Computed values

| compound | space group | method | formation energy [eV/atom] |
|---|---|---|---|
| CrBeLa3S7 | P63, #173 | r2SCAN meta-GGA | -1.98 |